First-principles data

DFT (PBEsol) gives the band of the symmetric Ge-H stretch of GeH3 bonded to Ge (one mode per cell) at the reacting site after the step Ge2H6(g) → GeH3* + GeH3* (at neighbouring atoms of two dimers in one row (bare Si and bare Ge)) on Si(001)-2×1 with all other surface sites capped by H (2.4 nm² cell) (remark: not checked against measurements; the product may have lower forms) an infrared intensity (per cell, field normal to the surface) of 0.0 km/mol. PBEsol ΔSCF on r2SCAN+rVV10 geometries gives a surface In atom (bonded to 5 O; 4.1 Å below the adsorbate-free surface's top heavy atom; one of 2 alike) beside the adsorbed product of the step O-H* + O-Mg(C5H5)* → (O)2Mg* + CpH (earlier: MgCp2 binds at O-H and loses Cp as CpH) on a-InGaZnO4 with OH coverage of 6.9 nm⁻² (coverage 0.86 per nm²) (remark: its lab check passed, but had no case like this; one small patch, and a learned potential made the glass; the surface is metastable, as it has a lower form; the product may have lower forms) a core-level In 3d5/2 binding-energy shift (relative to the substrate's own line) of -0.01 eV. rev-vdW-DF2 gives (CH3)3CN adsorbed on Si-terminated hexagonal MoSi2(10-11) a net Bader charge on the adsorbate of -1.38 e, a work function change on adsorption (one adsorbate per 1.07 nm²) of -0.62 eV and a highest harmonic wavenumber of the adsorbate of 3016 cm-1. scalar-relativistic ωB97M-V gives a free pair of neutral lithium and beryllium atoms (lowest electronic state found, spin-unrestricted) (remark: unlike r2SCAN's) a net number of unpaired spins (0.1 Å apart) of 1, a net number of unpaired spins (0.25 Å apart) of 1, a net number of unpaired spins (0.3 Å apart) of 1, a net number of unpaired spins (0.35 Å apart) of 1, a net number of unpaired spins (1.1 Å apart) of 1 and a net number of unpaired spins (1.2 Å apart) of 1. rev-vdW-DF2 gives the reaction 1/2 [RhCl(CO)2]2(g) → Rh(s) + 1/2 Cl2(g) + 2 CO(g) (remark: this method missed its lab check, putting depositions too far uphill) an electronic reaction energy of 2.45 eV, a reaction free energy with each gas at 1 bar (200 °C) of 1.01 eV, a reaction free energy with each gas at 1 bar (300 °C) of 0.74 eV and a reaction free energy with each gas at 1 bar (400 °C) of 0.47 eV. HSE06 on r2SCAN+rVV10 geometries predicts that monoclinic (P21/c) Hf0.5Zr0.5O2 with Si on 3.12% of the cation sites (stress-free, one quasi-random Zr16Hf15SiO64 cell) (remark: not checked against measurements) has a highest filled level relative to the polar Pca21 phase's (aligned at the anions) of 0.05 eV and a lowest empty level relative to the polar Pca21 phase's (aligned at the anions) of -0.19 eV. ωB97M-V//ωB97X-D3(BJ) gives the gas-phase dissociation TiCl3(OtBu) → TiCl2(OtBu) + Cl (remark: not checked against measurements) a bond dissociation energy at 0 K of 3.83 eV. r2SCAN+rVV10 predicts that perovskite CaTiO3 with 1 Ca replaced by La and 1 O by N in a supercell of 8 formula units (lowest arrangement found, stress-free, space group P1, pseudocubic axes a ≤ b ≤ c) (remark: not checked against measurements) has a lattice constant a of 3.818 Å, a lattice constant b of 3.827 Å, a lattice constant c of 3.847 Å, a volume per formula unit of 56.20 Å³, a mean bond angle at the anions that join octahedra of 155.2 degrees and a largest deviation of a cell angle from 90° of 0.7 degrees. harmonic transition-state theory on r2SCAN+rVV10//rev-vdW-DF2 gives CH2NH(a) → CHNH(a) + H(a) on NiAl(110)-Al/Ni (remark: the same calculation in rev-vdW-DF2 missed its lab check on barriers) a log10 of the forward rate constant in s⁻¹ (200 °C) of 10.9, a log10 of the forward rate constant in s⁻¹ (300 °C) of 11.3, a log10 of the forward rate constant in s⁻¹ (400 °C) of 11.6, a log10 of the backward rate constant in s⁻¹ (300 °C, per site at unit coverages) of 7.8 and a log10 of the reaction probability per collision from the gas (300 °C) of 0.0. scalar-relativistic r2SCAN predicts that an isolated pair of neutral F and Co atoms (lowest electronic state found) has a highest occupied orbital energy (0.9 Å apart) of -4.59 eV, a highest occupied orbital energy (1 Å apart) of -4.73 eV, a highest occupied orbital energy (1.1 Å apart) of -4.88 eV, a highest occupied orbital energy (1.2 Å apart) of -4.96 eV, a highest occupied orbital energy (1.3 Å apart) of -4.58 eV and a highest occupied orbital energy (1.4 Å apart) of -4.67 eV. rev-vdW-DF2 gives the reaction Ru(Cp)* + H* → Ru* + CpH* on Ru(10-11) (remark: this method puts whole depositions too far uphill) a reaction energy (each species adsorbed separately) of 0.45 eV. HSE06 hybrid DFT predicts that vanadium on Mo's site beside an adatom of H in free-standing monolayer 2H-MoTe2 (remark: the same atoms are lower as another defect; a hybrid suits the metal reservoir poorly; not checked against measurements) has a formation energy when neutral (from bcc V, H2 gas and bcc Mo) of 0.60 eV. r2SCAN meta-GGA predicts that C on Si's site next to F on O's site in alpha-quartz SiO2 in P3221 (charge -1, C1 symmetry, local vibrational mode: the 3rd highest of 3, in a phonon gap) (remark: its lab check passed, but had no case like this) has an isotope shift of the harmonic wavenumber (¹³C in place of ¹²C at the defect's C) of -17.5 cm-1. TASK on r2SCAN geometries predicts that Ge (Fd-3m) with Te on 0.463% of the Ge sites (2.0×10²⁰ cm⁻³) (periodic array of neutral dopants, at the undoped r2SCAN lattice, no spin-orbit coupling, conduction band edge taken at L) (remark: not checked against measurements; the band edge that is followed isn't the host's outermost in this method; its carriers are neither clearly free nor bound) has a computed change in the band gap on doping (between the host-like band edges) of -0.028 eV. r2SCAN meta-GGA gives wurtzite GaN co-doped with Li (8.33% of cation sites) and Nb (8.33% of cation sites) (stress-free, one quasi-random Ga40Li4Nb4N48 cell) (remark: the same calculation in r2SCAN+rVV10 missed its lab check) an optical permittivity perpendicular to c of 5.93 and an optical permittivity along c of 6.27. r2SCAN ΔSCF on r2SCAN+rVV10 geometries gives a surface Si atom (bonded to 3 Co and 2 Si, and to O of the adsorbate; level with the adsorbate-free surface's top heavy atom) beside reacted HCOOH (split into OH (on Si) and CHO (on Co and Si)) on pristine CoSi2(111) terminated by a complete Si–Co–Si triple layer (coverage 0.91 per nm²) (remark: its lab check passed, but had no case like this; other products may be lower) a core-level Si 2p3/2 binding energy (from the Fermi level, calibrated to one measured line) of 99.69 eV, a core-level Si 2p3/2 binding-energy shift (relative to the substrate's own line) of 0.30 eV, an initial-state part of the Si 2p3/2 shift (relative to the substrate's own line) of 0.15 eV and a final-state (screening) part of the Si 2p3/2 shift (relative to the substrate's own line) of 0.15 eV.